Computed values

Crystal  System  Method  Remark  Result
AlN(0001)-(2×2):H with N adatoms  reaction CH3(g) + H* → CH4(g) (abstraction by a radical) at a surface N adatom, cell cross-section 1.00 nm² parallel to the surface  r2SCAN+rVV10  an electron probably moves on adsorption; the surface has already gained unpaired spins  ZPE contribution to the surface reaction barrier Ea, referenced to the adsorbed reactant -0.12 eV; ΔZPE_ads before reaction 0.10 eV
otherwise bare GaSb(110)  reaction In(CH3)2* → InCH3* + CH3* (decomposition of an adsorbed fragment; the group's CH3 moves to a surface Ga atom that is three or more bonds from its site, and its In atom bonds to a surface Ga atom that is bonded to its site) at two bonded surface atoms (Ga-CH3 and Sb-In(CH3)2), cell cross-section 1.58 nm² parallel to the surface  r2SCAN+rVV10  the surface rearranged as it relaxed  ZPE correction to the barrier -0.02 eV; zero-point correction to ΔE_rxn 0.00 eV
a-SiO2 with F at an areal density of 4.1 × 10¹⁴ cm⁻²  etch step (*O)2SiF2 + CHF3(g) → (*O)SiF3 + *OCHF2 (CHF3 breaking the Si-O back bond; once the site has reacted with 1 HF), site: Si, initial bonds: F 1.56 Å, F 1.57 Å, O 1.60 Å, O 1.60 Å, bond broken: 1.60 Å, cell area: 1.45 nm²  r2SCAN+rVV10  one patch of a glass that a learned potential made; one site of one small amorphous model; the surface is metastable, as it has a lower form  zero-point contribution to the activation barrier measured from the adsorbed reactant -0.06 eV; zero-point correction to the barrier measured from the separated reactants -0.03 eV; ZPE correction to E_ads (before reaction) 0.03 eV; ZPE(product) − ZPE(separated reactants) 0.03 eV
amorphous InGaZnO4 with a surface OH density of 6.9 nm⁻²  reaction OH* + EtSH → SEt* + H2O (surface group's replacement), calculated in a cell of 1.16 square nanometers  r2SCAN+rVV10  one patch of a glass that a learned potential made  zero-point vibrational energy (ZPVE) correction to the barrier from the adsorbed state -0.07 eV; zero-point vibrational energy (ZPVE) correction to the transition state energy with respect to the isolated reactants -0.02 eV; ZPE correction to E_ads (before reaction) 0.05 eV
H-terminated Ge(111) (one H per surface Ge atom)  etch step (*Ge)SiHF2 → *GeH + SiF2(g) (SiF2 leaving), computational cell spanning 1.25 nm² in the surface plane  r2SCAN+rVV10  -  ΔZPE for the barrier (transition state minus initial state) -0.09 eV; ΔZPE of reaction to the separated products -0.09 eV
otherwise clean Si0.5Ge0.5(001)-(2×1) strained to the Si lattice constant (−2.0%)  reaction SbH2* → SbH* + H* (decomposition of an adsorbed fragment; the group's H moves to a surface Si atom that is three or more bonds from its site, and its Sb atom bonds to a surface Ge atom that is two bonds from its site) at the two atoms of one dimer (Si-SbH2 and Si-H), cell cross-section 2.36 nm² parallel to the surface  r2SCAN+rVV10  a bare dimer is flat rather than buckled in some state; its electronic state is in doubt; one random arrangement of the alloy  ZPE correction to the barrier -0.08 eV
Si(111) with one H on each top Si atom  etch step Cl2(g) → Cl (on a further Si) + Cl (on a further Si), with the surface's Si-Si and Si-Si parted, and Si-H formed (the first reaction of Cl2 near the Si-Si back bond of (*Si)2SiCl2; once the site has reacted with 1 HCl), simulation cell with a 1.15 nm² cross-section parallel to the surface  r2SCAN+rVV10  -  zero-point energy contribution to the activation energy from the adsorbed state -0.04 eV; ΔZPE‡ (separated reactants → TS) -0.03 eV; zero-point energy correction to the pre-reaction adsorption energy 0.01 eV; ZPE(product) − ZPE(separated reactants) 0.01 eV
clean InAs(001)-β2(2×4)  reaction AsH3(g) → AsH2* + H* (dissociative adsorption; AsH2 goes to the In atom and H to the As atom) at a threefold atom at the trench's edge and the dimer atom that it bears (bare In and bare As), 2.96 nm² cell  r2SCAN+rVV10  -  ZPE contribution to the surface reaction barrier Ea, referenced to the adsorbed reactant -0.09 eV; difference in zero-point energy between the transition state and the separated reactants -0.05 eV; ΔZPE_ads before reaction 0.05 eV; ZPE contribution to the overall reaction energy, from the separated reactants to the product 0.03 eV
wurtzite ZnO(10-10) surface, hydroxylated to 3.0 terminal OH nm⁻² and 3.0 bridging OH nm⁻², with 3.0 H2O nm⁻²  reaction O-H* + SiH3(NiPr2) → O-SiH3* + HNiPr2 (first ligand exchange), cell cross-section 1.34 nm² parallel to the surface  r2SCAN+rVV10  the saddle covers only a later part of the step; the saddle may be that of another motion  zero-point correction to the reaction barrier measured from an intermediate state -0.09 eV; difference in zero-point energy between the transition state and the separated reactants 0.08 eV
(100)-oriented β-ZrF4 surface  ligand transfer F* + In(CH3)3 → CH3* + InF(CH3)2, which hands CH3 to a top Zr atom (originally bonded to 6 F), simulation cell with a 1.54 nm² cross-section parallel to the surface  r2SCAN+rVV10  -  zero-point energy contribution to the activation energy from the adsorbed state 0.00 eV; ΔZPE‡ (separated reactants → TS) 0.09 eV; zero-point energy correction to the pre-reaction adsorption energy 0.09 eV; difference in zero-point vibrational energy between the separated products and the separated reactants -0.02 eV
H-terminated InN(000-1)  reaction GaCl3(g) + H* → GaCl2* + HCl(g) (exchange with a surface group; the molecule's Cl atom bonds to the surface group's H atom, and the rest of the molecule stays on the surface) at a surface N atom, H-covered to 0.75 monolayer, 1.30 nm² periodic surface cell  r2SCAN+rVV10  the saddle may be that of another motion  ZPE contribution to the surface reaction barrier Ea, referenced to the adsorbed reactant -0.15 eV; difference in zero-point energy between the transition state and the separated reactants -0.11 eV